Within MACE-MPA-0 (machine-learned potential), Ru2PtAl4 (R-3m, No. 166) is found to have a formation energy of -0.68 eV/atom. MnCo2Zn (R-3m, No. 166) was studied in MACE-MPA-0 (machine-learned potential) (remark: not the ground state), where its formation energy equals -0.02 eV/atom. Ba2IrPtS6 (Fm-3m) was studied in DFT (PBEsol), where its formation energy equals -0.76 eV/atom. Within r2SCAN meta-GGA, TaSTe (F-43m, No. 216) is found to have a formation energy of -0.77 eV/atom. TaMnRh6 (P4/mmm, No. 123) was studied in r2SCAN meta-GGA (remark: doubtful), where its formation energy equals -0.43 eV/atom. VMnAl2 (P4/mmm, No. 123) was studied in OFR2 (remark: doubtful: it includes the strain energy of another functional's geometry), where its formation energy equals -0.27 eV/atom. KB3S5 (P1) was studied in PET-OMat-S (machine-learned potential), where its formation energy equals -0.64 eV/atom. Within RPA@r2SCAN, Ti4InSnC2 (P-6m2) is found to have a formation energy of -0.75 eV/atom. Within r2SCAN+D3(BJ), TeSe2 (P-3m1, No. 164) is found to have a formation energy of 0.00 eV/atom. Within rev-vdW-DF2, Al5NAs2Bi2 (R3m, No. 160) (remark: doubtful: it includes the strain energy of another functional's geometry) is found to have a formation energy of -0.09 eV/atom. Within DFT (PBEsol), Ca2RuBiO6 (C2/m, No. 12) is found to have a formation energy of -1.91 eV/atom. Nb3Ru6Ti2Al (Immm, No. 71) was studied in HSE06 hybrid DFT, where its formation energy equals -0.75 eV/atom. BaB6 (barium hexaboride) (Pm-3m, No. 221) was studied in PET-OMat-S (machine-learned potential), where its formation energy equals -0.40 eV/atom. In experiments on it, the formation enthalpy is -79.6 kcal/mol (298 K). Ti3FePdNi3 (P4mm) was studied in r2SCAN meta-GGA (remark: doubtful), where its formation energy equals -0.28 eV/atom. Ti2CoAl (I4/mmm, No. 139) was studied in r2SCAN meta-GGA, where its formation energy equals -0.41 eV/atom. Within WC, Cd2BiCl (R3m, No. 160) is found to have a formation energy of -0.17 eV/atom. CuGaTi2S6 (R3) was studied in vdW-DF-cx (remark: doubtful: it includes the strain energy of another functional's geometry), where its formation energy equals -1.11 eV/atom. In3Al2N3P2 (Cm) was studied in r2SCAN meta-GGA, where its formation energy equals -0.47 eV/atom. Within HSE06 hybrid DFT, Fe2CrCSn (P4/mmm, No. 123) (remark: doubtful: it includes the strain energy of another functional's geometry) is found to have a formation energy of 0.30 eV/atom. Within PET-OMAD-S (machine-learned potential), CdHg3Zn4Se8 (P3m1, No. 156) is found to have a formation energy of -0.45 eV/atom. Ag4Sn (R-3m, No. 166) was studied in DFT (PBEsol), where its formation energy equals 0.06 eV/atom. CaAl2Te4 (P-42m) was studied in PET-OMAD-S (machine-learned potential), where its formation energy equals -0.62 eV/atom. NbMo (C2/m, No. 12) was studied in PET-OMAD-S (machine-learned potential), where its formation energy equals -0.09 eV/atom. Within AM05, AgInS2 (silver indium sulfide) (Ama2, No. 40) (remark: doubtful: it includes the strain energy of another functional's geometry) is found to have a formation energy of -0.36 eV/atom. LiZnCl3 (Cmc21, No. 36) was studied in vdW-DF-C09 (remark: doubtful: it includes the strain energy of another functional's geometry), where its formation energy equals -1.76 eV/atom. Within WC, SrBa2PbTe4 (P2/m) is found to have a formation energy of -1.49 eV/atom. Within HSE06 hybrid DFT, Pb2SeS3 (Pmc21) is found to have a formation energy of -0.31 eV/atom. YbPd5Al2 (I4/mmm, No. 139) was studied in HSE06 hybrid DFT (remark: doubtful: it includes the strain energy of another functional's geometry), where its formation energy equals -0.97 eV/atom. MgGe2 (R-3m, No. 166) was studied in HSE06 hybrid DFT (remark: doubtful: it includes the strain energy of another functional's geometry), where its formation energy equals -0.02 eV/atom. Within r2SCAN+D3(BJ), C14H10B2Cl4O4 (P-1, No. 2) is found to have a formation energy of -0.53 eV/atom. Within PET-MAD-S 1.6 (machine-learned potential), Ti15In6Bi2As (Fmmm, No. 69) is found to have a formation energy of -0.25 eV/atom. Within DFT (PBEsol), Cd7Se6Te (R3m) is found to have a formation energy of -0.53 eV/atom.